{"formula": "O/TiN(111) (1 ML in bulk-continuation N sites, 1/3 of the O present as OH)", "case": "Cl atom (bonded to Ta, and to Ti of the surface) of intact adsorbed TaCl5, coverage 1.08 per nm²", "xc": "r2SCAN+rVV10", "remark": "an idealized termination; a bond of the surface opens", "Cl-Ta bond distance [angstrom]": 2.55, "length of the Cl-Ti bond to the substrate [angstrom]": 2.40, "height above the topmost non-hydrogen atom of the adsorbate-free surface [angstrom]": 2.9}